First-principles data

r²SCAN run on CdCsLiO7P2 (No. 26) finished: shear modulus = 22.9 GPa, Young's modulus = 59.6 GPa, Poisson ratio = 0.30, density = 3.94 g/cm³, hydrostatic bulk modulus = 50.0 GPa, universal anisotropy index = 0.27